DFT results

Calculations on Hf2TiMnAl3 in P6mm, no. 183 (under uniaxial strain of +1% in the [11-20] direction) with MACE-MPA-0 (machine-learned potential) (remark: without LO-TO splitting) yield a highest Γ-point phonon frequency of 377 cm^-1.
With r2SCAN, we obtain for Al6BAs7 in R3m, no. 160 (remark: without LO-TO splitting) a highest Γ-point phonon frequency of 630 cm^-1.
Calculations on SbAsN6 in R3, no. 146 with r²SCAN+D4 (remark: without LO-TO splitting) yield a highest Γ-point phonon frequency of 895 cm^-1.
Calculations on Zr2N2Se in P63/mmc (at 8 GPa) with PBEsol (remark: without LO-TO splitting) yield a highest Γ-point phonon frequency of 646 cm^-1.